formula; symmetry; case; method; remark; result
In2Al3As5; I-4m2; at 3 GPa; DFT (PBEsol); without LO-TO splitting; highest phonon wavenumber at q = 0 (without LO–TO splitting) 380 cm^-1
Na₄Au₂PSb; Amm2, orthorhombic; -; PET-OMat-S (machine-learned potential); -; incompressibility 28 GPa